Calculated properties

Compound, Space group, System, Functional, Remark, Result
the third transition state in the aqueous cleavage of the Si-N bond of Si(OH)3-NHSiH3 (a cluster model of silicon nitride) by F⁻ with NH4⁺, -, "3 further explicit waters, etchant at 1 mol/L, its parts already together, associative path; at this point: Si-N breaks and H transfer", ωB97M-V/SMD//B3LYP-D4, -, WBI(Si–N_leaving) 0.09; IAO net charge q(Si) of the central atom 1.96 e; IAO partial charge of the leaving nitrogen atom -1.00 e
Mo at the coincidence interface of Ru(0001) with Si-terminated 3C-SiC(111), -, "one solute atom per 0.76 nm², matched at 4:3 surface cells, rotated by 30°, SiC strained by 1.4% and 1.4%", r2SCAN, "this method missed its lab check; an idealized interface, with no sites tried inside the SiC", "Δ(2γ_int) per solute atom in the Rice-Wang model, solute on the Ru fracture surface (negative = embrittling) 0.09 eV; work of separation with solute minus that without, per area (solute on the Ru side of the fracture) 0.02 J/m^2"
adatom of H on free-standing monolayer WS2 (2H) under 4% biaxial tension, -, -, r²SCAN+rVV10, "a shallow level, mostly set by the cell's size; depends on the cell's size; the same atoms are lower as another defect; such values missed their lab check", charge-state transition level (+/0) referenced to the VBM 0.58 eV; charge-state transition level (+/0) under the CBM 0.43 eV; charge-state transition energy E(+1/0) on the absolute vacuum scale -5.11 eV
gas-phase dissociation InMe2(OtBu)⁺ → InMe2 + OtBu⁺ (rearranged), -, -, ωB97M-V//ωB97X-D3(BJ), not checked against measurements, E_diss at 0 K 1.26 eV
isolated neutral Be–Tl diatomic system, -, "lowest electronic state found, head-on collision, by centre-of-mass energy", scalar-relativistic r²SCAN, not checked against measurements, classical turning point at 1000 eV 0.4034 Å; classical turning point at 3000 eV 0.2579 Å
gaseous OsBr2, -, name: osmium dibromide, binary-encounter-Bethe (BEB) theory on Hartree-Fock orbitals with an ωB97M-V threshold, not checked against measurements; Hartree-Fock's electronic state may differ from DFT's, total electron ionization cross section at 70 eV 12.4 Å²; total electron ionization cross section at 100 eV 11.8 Å²; total electron ionization cross section at 200 eV 9.09 Å²; total electron ionization cross section at 500 eV 5.23 Å²; total electron ionization cross section at 1000 eV 3.14 Å²
amorphous Al2O3 surface with an OH density of 7.2 nm⁻², -, "reaction O-H* + Mo(MeCp)(CO)2(NO) → O-Mo(CO)2(NO)* + MeCpH (Mo(MeCp)(CO)2(NO) = dicarbonyl(methylcyclopentadienyl)(nitrosyl)molybdenum) at a full inhibitor layer of acetic acid (bound by AcOH + OH* → C2H3O2* + H2O; 5.4 per nm²), 1.11 nm² cell, gas at 10 Pa", transition-state theory on ωB97M-V//r²SCAN+rVV10, not checked against measurements; one patch of a glass that a learned potential made; the reference layer relaxed to a lower form; the slab has a lower form; with estimated vibrations, "log10(r_net / s⁻¹) per site at 150 °C, competing reactions neglected -34.4; log10(r_net / s⁻¹) per site at 250 °C, competing reactions neglected -28.3; log10(r_net / s⁻¹) per site at 350 °C, competing reactions neglected -24.1"
monoclinic hafnium oxide, -, "vacancy–lanthanum complex (Vac_O–La_Hf), charge -2, spin 1/2, on the O site with 3 Hf at a mean 2.08 Å, about C1 symmetry, nucleus: O with 4 Hf at 2.14 to 2.23 Å, 2.2 Å from the atom with the most spin", r²SCAN on HSE06 geometries, in a test radical the isotropic part was over 25% off the all-electron value, Fermi contact hyperfine coupling a_iso of ¹⁷O -6.30 MHz; ¹⁷O dipolar hyperfine coupling T (A∥ = a_iso + 2T) -4.12 MHz
first transition state for NH3-assisted hydrolysis of the Si–O bond in Si(OH)3-OSiH3 (SiO2 cluster model) in aqueous solution, -, "3 further explicit waters, etchant at 1 mol/L, associative path; at this point: Si-O forms and H transfer", B3LYP-D4/C-PCM, -, Si–O(leaving group) distance 1.684 Å; absolute value of the imaginary frequency 556 1/cm; forming Si–O bond distance 2.081 Å; entering group–reaction centre–leaving group angle 178 °
Al adatom on a free-standing 1H-WS2 monolayer with a V_S2 column vacancy (top and bottom S of the same column missing), -, -, HSE06+rVV10 on r²SCAN+rVV10 geometries, the same calculation in r2SCAN+rVV10 missed its lab check, "depth of the deepest binding site below the free-atom energy (positive if bound) 2.44 eV; transition-state energy relative to the isolated atom, for passage through the sheet 0.46 eV; ΔE at the most stable site, relative to an adatom on the defect-free sheet -1.28 eV; transition-state energy for passing through the sheet, relative to an adatom on the pristine sheet 1.62 eV"
"dangling bond on a germanium atom with two Ge and one O nearest neighbors, in the vicinity of the Al2O3/Ge(001) interface", -, "0.3 Å into the Ge from interface 2, the lower (001) face of Ge against Al2O3, total charge 0, reaction: Ge-H → bare Ge + H in a nearby bond", r²SCAN + transition-state theory with a kT/h prefactor, one path at one site in one model; not checked against measurements, "order of magnitude, log10(k/s⁻¹), of the forward rate with zero-point vibrational energy correction at 125 °C -9.0; order of magnitude, log10(k/s⁻¹), of the forward rate with zero-point vibrational energy correction at 400 °C 0.2; log10(k_rev/s⁻¹) with zero-point energy correction at 125 °C 8.5; log10(k_rev/s⁻¹) with zero-point energy correction at 400 °C 10.6"
SrIn2, P63/mmc, r2SCAN structure, r²SCAN + Boltzmann transport with a constant mean free path, not checked against measurements, transverse orbital magnetoresistance Δρ/ρ at Bλ = 100 T nm (averaged over three axes) 4.6 %; transverse orbital magnetoresistance Δρ/ρ at Bλ = 1000 T nm (averaged over three axes) 160 %; three-axis-averaged longitudinal orbital magnetoresistance at Bλ = 100 T·nm 1.2 %; three-axis-averaged longitudinal orbital magnetoresistance at Bλ = 1000 T·nm 10 %
cubic Al (aluminum), "Fm-3m, no. 225", "(111) cleavage with Se replacing Al atoms at the fracture plane, 3.63 Se per nm² or 1 per 4 primitive cells of the plane, neutral cell, cut between atomic planes 2.30 Å apart", r2SCAN, -, unrelaxed E_sep (opening δ = 0.25 Å) 0.089 J/m^2; unrelaxed E_sep (opening δ = 0.45 Å) 0.241 J/m^2; unrelaxed E_sep (opening δ = 0.5 Å) 0.281 J/m^2; unrelaxed E_sep (opening δ = 0.65 Å) 0.401 J/m^2; unrelaxed E_sep (opening δ = 0.9 Å) 0.583 J/m^2; unrelaxed E_sep (opening δ = 1.4 Å) 0.854 J/m^2
Ru(0001) (clean surface), -, "tricarbonyl(trimethylenemethane)ruthenium adsorbed on a full inhibitor layer of butanethiol (bound by BuSH → C4H9S* + ½ H2; 5.7 per nm²), less one molecule per cell,, 1.57 nm² cell", transition-state theory on r²SCAN+rVV10, "not checked against measurements; the adsorbed precursor has a lower state, perhaps behind a barrier; with estimated vibrations", "lg(k_des/s⁻¹), molecular desorption, T = 150 °C 12.7"
Y5Ge3, P63/mcm, r2SCAN structure, HSE06 + Boltzmann transport with a constant mean free path, the same calculation in r2SCAN missed its lab check, apparent Hall density at T = 295 K based on the magnitude of the average R_H 0.417 ×10²² cm⁻³; 295 K Hall mobility per nm of MFP 3.45 cm²/Vs
a free-standing (001) film of 6 cation layers cut from α-PbO2-type (Pbcn) TiO2, -, "indexed on a 4.5 × 5.5 × 4.9 Å cell, bare", HSE06 on r²SCAN+rVV10 geometries, not checked against measurements, surface energy σ (mean of both faces) 1.17 J/m^2; absolute difference in E_vac between the top and bottom surfaces 0.00 eV
2H-molybdenum disulfide, -, "hydrogen–hydrogen complex (H_i–H_i), 2H polytype, at the measured lattice, charge 0, Ci symmetry, local vibrational mode: the 3rd highest of 4, mainly a rattling of the whole H2 molecule", PBEsol, -, harm. freq. 611 1/cm
wurtzite CdSe, P63mc, Ga on Cd's site, DD-RSH-CAM, this method missed its lab check, maximum stable charge state 1 e; minimum stable charge q_min 0.00 e
amorphous phase of In-Ga-Zn-O with 1:3:6 cation stoichiometry, -, "Zn atom (bonded to 4 O at 1.85 to 2.25 Å), defect-free, quenched sample 3", LAK on r²SCAN geometries, "such values missed their lab check; a learned potential made the glass; the sign means little, as η is near 1", ⁶⁷Zn quadrupolar coupling constant C_Q -36.9 MHz
beta-gallium oxide, -, "interstitial nitrogen atom, charge +2, spin 1/2, about C1 symmetry, nucleus: O with 1 N at 1.30 Å and 2 Ga at 1.99 to 2.17 Å, 1.3 Å from the atom with the most spin", r²SCAN on HSE06 geometries, in a test radical the isotropic part was over 25% off the all-electron value, Fermi contact hyperfine coupling a_iso of ¹⁷O -24.0 MHz; ¹⁷O dipolar hyperfine coupling T (A∥ = a_iso + 2T) -27.2 MHz
OH-covered Al/Ni-terminated NiAl(110), -, 0.94 nm² cell, r²SCAN+rVV10//rev-vdW-DF2, not checked against measurements, mean energy of formation per adsorbate from H2O(g) and H2(g) at 1.1 per nm² -0.81 eV
reaction AlHF⁺(g) → AlH(g) + F⁺(g), -, -, ωB97M-V//ωB97X-D3(BJ), not checked against measurements, E_diss at 0 K 14.92 eV
Mo(110) (clean surface), -, "reaction [C6H17N2Si]* + Mo(PhEt)2 → [C6H17N2Si]Mo(PhEt)* + PhEt (Mo(PhEt)2 = bis(ethylbenzene)molybdenum) at a full inhibitor layer of bis(dimethylamino)dimethylsilane (bound by SiMe2(NMe2)2 → SiC6H17N2* + ½ H2; 2.0 per nm²), 1.54 nm² cell", rev-vdW-DF2//r²SCAN+rVV10, not checked against measurements; a structure isn't fully relaxed; an unconfirmed saddle, apparent barrier (transition state vs. separated reactants) 1.83 eV
coordination of the H3SiO4⁻ anion to [Ni(H3SiO4)(H2O)5]⁺ in water to yield neutral [Ni(H3SiO4)2(H2O)4] and release one H2O, -, "ligand, in any protonation state: silicate", r²SCAN-D4/SMD//B3LYP-D4 with 12 explicit outer waters, the same calculation in ωB97M-V/SMD missed its lab check; the method's mean absolute error on like measurements is 1.9 log units, log K for binding at 25 °C 0.4